Simulation summary

With DFT-r2SCAN, we obtain for Cu17GaP9 (I-4m2) a density ρ of 6.42 g/cc, an energy relative to competing phases of 30 meV per atom, an E_coh per atom of 3.80 eV per atom and a DOS at EF of 0.37 per eV per atom.
Calculations on Al4CoIr3Y4 (Pm) with DFT-r2SCAN yield a density ρ of 8.07 g/cc, an energy relative to competing phases of 43 meV per atom, an E_coh per atom of 5.59 eV per atom and a DOS at EF of 0.46 per eV per atom.
With DFT-r2SCAN, we obtain for SiTe4Y4 (I4/m) a density ρ of 5.19 g/cc, an energy relative to competing phases of 156 meV per atom, an E_coh per atom of 4.73 eV per atom and a DOS at EF of 0.31 per eV per atom.
Calculations on 1T''-NbTe2 with r2SCAN+rVV10 yield a density ρ of 7.23 g/cc, an energy relative to competing phases of -52 meV per atom, an E_coh per atom of 4.47 eV per atom and a DOS at EF of 0.36 per eV per atom. Measurements on it find a density of 7.6 g/cm³.
With DFT-r2SCAN, we obtain for Al9Co2La (Cmc2_1) a density ρ of 4.15 g/cc, an energy relative to competing phases of 124 meV per atom, an E_coh per atom of 4.10 eV per atom and a DOS at EF of 0.37 per eV per atom.
With DFT-r2SCAN, we obtain for Cu3LiO6Sn2 (C2/m) a density ρ of 5.91 g/cc, an energy relative to competing phases of 16 meV per atom and an E_coh per atom of 4.46 eV per atom.
Calculations on BaN9W6 (P-62m) with DFT-r2SCAN yield a density ρ of 10.96 g/cc, an E_coh per atom of 6.47 eV per atom and a DOS at EF of 0.149 per eV per atom.
Calculations on CaO12Pb2Te2Zn (P-3) with r2SCAN+rVV10 yield a density ρ of 6.96 g/cc, an energy relative to competing phases of 50 meV per atom and an E_coh per atom of 4.17 eV per atom.
With DFT-r2SCAN, we obtain for AlAs2Cs2Li (Ibam) a density ρ of 4.23 g/cc, an energy relative to competing phases of -47 meV per atom and an E_coh per atom of 2.83 eV per atom.
Calculations on KNdTe2 (R-3m) with r2SCAN+rVV10 yield a density ρ of 4.93 g/cc.
Calculations on AsFeO3 (R-3) with r2SCAN+U yield a density ρ of 4.18 g/cc and an energy relative to competing phases of 29 meV per atom.
With DFT-r2SCAN, we obtain for Hf3TaMn3Fe5 (P3m1) a density ρ of 11.14 g/cc, an energy relative to competing phases of 61 meV per atom, an E_coh per atom of 5.15 eV per atom and a DOS at EF of 0.50 per eV per atom.
With r2SCAN+rVV10, we obtain for BeO4W (I-4) a density ρ of 3.98 g/cc, an energy relative to competing phases of 96 meV per atom and an E_coh per atom of 6.41 eV per atom.
With DFT-r2SCAN, we obtain for HfTi2CN2 (Immm) a density ρ of 8.28 g/cc, an energy relative to competing phases of 49 meV per atom, an E_coh per atom of 7.13 eV per atom and a DOS at EF of 0.32 per eV per atom.
Calculations on Ba6N (Pnma) with r2SCAN+D3 yield a density ρ of 3.85 g/cc, an energy relative to competing phases of 15 meV per atom and a DOS at EF of 0.56 per eV per atom.
With DFT-r2SCAN, we obtain for Al4C13Hf6S7Zr10 (P3m1) a density ρ of 7.08 g/cc, an energy relative to competing phases of 57 meV per atom, an E_coh per atom of 6.92 eV per atom and a DOS at EF of 0.24 per eV per atom.
Calculations on Ni2SnZr2 (P4_2/mnm) with DFT-r2SCAN yield a density ρ of 8.16 g/cc, an energy relative to competing phases of 37 meV per atom, an E_coh per atom of 5.39 eV per atom and a DOS at EF of 0.54 per eV per atom.
Calculations on Al2Ge5O13 (P-1) with r2SCAN+rVV10 yield a density ρ of 5.69 g/cc, an energy relative to competing phases of 21 meV per atom and an E_coh per atom of 5.49 eV per atom.
Calculations on Y7InN7 (P4/mmm) with DFT-PBEsol yield a density ρ of 6.15 g/cc, an energy relative to competing phases of 63 meV per atom and a DOS at EF of 0.12 per eV per atom.
With DFT-r2SCAN, we obtain for C3Hg2InTi4 (P3m1) a density ρ of 8.43 g/cc, an E_coh per atom of 5.17 eV per atom and a DOS at EF of 0.326 per eV per atom.
Calculations on CuGeTi (I4/mmm) with DFT-r2SCAN yield a density ρ of 7.05 g/cc, an energy relative to competing phases of -39 meV per atom, an E_coh per atom of 4.64 eV per atom and a DOS at EF of 0.31 per eV per atom.
With r2SCAN+rVV10, we obtain for Ba2O (Ibam) a density ρ of 3.32 g/cc, an energy relative to competing phases of 10 meV per atom, an E_coh per atom of 4.31 eV per atom and a DOS at EF of 0.57 per eV per atom.
With DFT-r2SCAN, we obtain for Ba3O5Ti (P4/ncc) a density ρ of 5.57 g/cc, an energy relative to competing phases of -11 meV per atom and an E_coh per atom of 5.96 eV per atom.
Calculations on CY2 (P-3m1) with DFT-r2SCAN yield a density ρ of 4.48 g/cc, an energy relative to competing phases of 21 meV per atom, an E_coh per atom of 5.68 eV per atom and a DOS at EF of 0.59 per eV per atom.
With r2SCAN+rVV10, we obtain for sulvanite-type Cu3Te4V a density ρ of 6.25 g/cc, an energy relative to competing phases of -28 meV per atom and an E_coh per atom of 3.69 eV per atom.
Calculations on Ga2GeTe (P-4m2) with r2SCAN+rVV10 yield a density ρ of 5.40 g/cc, an energy relative to competing phases of 10 meV per atom and an E_coh per atom of 3.37 eV per atom.
With DFT-r2SCAN, we obtain for LaSScSi (Cmcm) a density ρ of 4.62 g/cc, an energy relative to competing phases of 69 meV per atom, an E_coh per atom of 5.48 eV per atom and a DOS at EF of 0.55 per eV per atom.
Calculations on Ir2In2Sn (Pcca) with DFT-r2SCAN yield a density ρ of 12.45 g/cc, an energy relative to competing phases of 87 meV per atom, an E_coh per atom of 4.63 eV per atom and a DOS at EF of 0.14 per eV per atom.
With r2SCAN+rVV10, we obtain for BiNiPr (F-43m) a density ρ of 9.41 g/cc and an energy relative to competing phases of 88 meV per atom.
Calculations on AlInS4Si (I222) with DFT-r2SCAN yield a density ρ of 2.74 g/cc, an energy relative to competing phases of 14 meV per atom and an E_coh per atom of 4.10 eV per atom.
Calculations on CuZn6AlSe8 (F-43m) with r2SCAN+rVV10 yield a density ρ of 5.20 g/cc, an energy relative to competing phases of 23 meV per atom and an E_coh per atom of 3.26 eV per atom.
With r2SCAN+D4, we obtain for BiPtTe (P3m1) a density ρ of 11.33 g/cc, an energy relative to competing phases of 11 meV per atom and a DOS at EF of 0.46 per eV per atom. When BiPtTe (maslovite, Pa-3) is measured, the density is 11.81 g/cm³ (calculated from X-ray cell).